Calculated properties

GFN1-xTB (tight binding) gives AlGa2P3 (space group Cm, monoclinic) ((010)-plane biaxial strain: +2%) a volume of 23 Å³ per atom.
DFT-HSE06 gives Sn3Zn6In2Sr4Ge5 (space group Fmm2, orthorhombic) a volume of 23 Å³ per atom.
MACE-MPA-0 (machine-learned potential) predicts that Mo2ZnMgP4 (space group P-3m1, trigonal) has a volume of 16 Å³ per atom.
DFT-r2SCAN predicts that Y4CNS2 (space group P2/m, monoclinic) ((001)-plane biaxial strain: +0.8%) has a volume of 19 Å³ per atom.